Calculated properties

[HSE06-D3(BJ)//r2SCAN+rVV10] (100)-oriented germanium (2×1 surface, 1 OH + 1 H on each dimer, all OH on one side of the dimer row), etch step (*Ge)2(*GeH)Ge(OH) + HCl(g) → (*Ge)2GeCl(OH) + *GeH2 (HCl breaking the Ge-Ge dimer bond), the Ge atom with initial neighbours O 1.80 Å, Ge 2.44 Å, Ge 2.45 Å, Ge 2.51 Å, cleaving its 2.51 Å bond, 1.28 nm² slab cell (remark: not checked against measurements; a proton is already shared or passed in the adsorbed state): adsorption energy before reaction (negative if bound) = -0.75 eV
[r2SCAN+rVV10] α-cristobalite SiO2(101) with 4.9 single silanols per nm², reaction O-Zr(NEtMe)(OH)2* + H2O → O-Zr(OH)3* + HNEtMe (co-reactant's ligand exchange; following O-H* + Zr(NEtMe)4 → O-Zr(NEtMe)3* + HNEtMe and then O-Zr(NEtMe)3* + H2O → O-Zr(NEtMe)2(OH)* + HNEtMe and then O-Zr(NEtMe)2(OH)* + H2O → O-Zr(NEtMe)(OH)2* + HNEtMe; the grafted Zr is bonded to one O and one OH of the surface), 1.63 nm² cell (remark: not checked against measurements): adsorption energy before reaction (negative if bound) = -0.75 eV, reaction energy (from the separated reactants to the separated products) = -0.55 eV, reaction energy (from the separated reactants to the adsorbed products, before desorption) = -1.65 eV, desorption energy of the gaseous product = 1.10 eV
[HSE06-D3(BJ)//r2SCAN+rVV10 with a CCSD(T) cluster correction] Si(100)-(2×1), with one F on each dimer atom, etch step (*Si)SiF3 + Cl(g) → *Si• + SiClF3(g) (Cl• breaking the last Si-Si back bond; once the site has reacted with 2 F2), 1.18 nm² cell (remark: not checked against measurements; without the halogen atom's spin-orbit coupling): adsorption energy before reaction (negative if bound) = -0.11 eV, reaction energy (from the separated reactants to the separated products) = -2.37 eV